Q: What does HSE06 give for the Mg_Si-Mg_Si complex in 4H-silicon carbide (4H host, 0 charge state, spin-2 center at hexagonal and quasi-cubic Si sites, symmetry close to C1) (remark: a state with opposed spins is lower; the ground state is unsure)?
A: The sum of C atomic spin populations is 3.67 electrons, the sum of Mg atomic spin populations is 0.21 electrons and the sum of Si atomic spin populations is 0.11 electrons.

Q: What does r2SCAN on HSE06 geometries give for C on O's site next to Si on Zr's site in monoclinic ZrO2 (space group P21/c) (charge +3, spin 1/2, on the O site with 3 Zr at a mean 2.09 Å, about C1 symmetry)?
A: The sum of C atomic spin populations is 0.54 electrons, the sum of O atomic spin populations is 0.29 electrons, the sum of Si atomic spin populations is 0.02 electrons and the sum of Zr atomic spin populations is 0.14 electrons.

Q: What does r2SCAN on HSE06 geometries give for the C_O-Cl_O complex in β-gallium oxide (defect charge 0, electron spin 1/2, sites O (CN 3, ⟨O–Ga⟩ = 1.91 Å) and O (CN 4, ⟨O–Ga⟩ = 2.01 Å), point symmetry close to Cs) (remark: this charge is never the stable one)?
A: The sum of C atomic spin populations is 0.66 electrons, the sum of Cl atomic spin populations is 0.01 electrons, the sum of Ga atomic spin populations is 0.10 electrons and the sum of O atomic spin populations is 0.23 electrons.

Task: estimate the DD-PBE0 on HSE06 geometries result for the C_O-N_O complex in HZO (space group #7) (polar orthorhombic phase, Hf, Zr alternating by (001) plane, charge 0, spin 1/2, O site (2 Hf, 2 Zr, mean 2.19 Å) plus O site (2 Hf, 2 Zr, mean 2.19 Å), approx. C1 symmetry).
Answer: sum of C atomic spin populations 0.53 electrons, sum of Hf atomic spin populations 0.16 electrons, sum of N atomic spin populations 0.16 electrons, sum of O atomic spin populations 0.14 electrons and sum of Zr atomic spin populations 0.01 electrons

Q: What does DD-PBE0 on HSE06 geometries give for the N_C-S_C complex in diamond (carbon) (q = 0, S = 1/2, approximate Cs symmetry) (remark: this charge is never the stable one)?
A: The sum of C atomic spin populations is 0.72 electrons, the sum of N atomic spin populations is 0.02 electrons and the sum of S atomic spin populations is 0.26 electrons.

Q: What does HSE06 give for C on O's site next to Lu on Hf's site in monoclinic HfO2 (space group P21/c) (charge 0, spin 1/2, on the O site with 3 Hf at a mean 2.08 Å, about C1 symmetry)?
A: The sum of C atomic spin populations is 0.72 electrons, the sum of Hf atomic spin populations is 0.07 electrons, the sum of Lu atomic spin populations is 0.00 electrons and the sum of O atomic spin populations is 0.21 electrons.